DFT results

- In₃PtY₈ in P6₃mc: r2SCAN meta-GGA bulk modulus 56.3 GPa
- In₄Au₃Ca₂Si₂ in Cmmm: r2SCAN meta-GGA calculated E_gap with SO coupling 0.00 eV
- Rb2HgZn2Se4 in C2/m: HSE06 hybrid DFT calculated bandgap 1.5 eV
- CeRb₂Sb₂O₆ in C2/m: r2SCAN+rVV10 hull distance 69 meV atom⁻¹, cohesive energy 4.79 eV/atom, D_calc 4.53 g/cm³, ΔEf with SOC -2.176 eV/atom
- GaAuSr in P6₃/mmc: r2SCAN meta-GGA closest Au–Ga contact distance 2.61 angstrom, closest Sr–Au contact distance 3.38 angstrom
- GaLa₂Ge₃ in Pmm2: r2SCAN meta-GGA reflectance (λ = 450 nm) 46 %, reflectance (λ = 550 nm) 55 %, reflectance (λ = 633 nm) 61 %, reflectance (λ = 650 nm) 62 %
- Zn₂PuNdSb₂O₂ in P4mm: r2SCAN meta-GGA basal-plane hole effective mass 0.34 m_e, hole effective mass along [001] 2.1 m_e
- V₇Sb₃O₂₄ in P1: r2SCAN+U closest V–O contact distance 1.64 angstrom, closest Sb–O contact distance 1.95 angstrom